Calculated properties

Li2YLuPt2Ge2 (P-4m2, no. 115) by GGA-PBEsol → energy of mixing from LiLuPtGe and LiYPtGe in the F-43m structure 0.13 meV/atom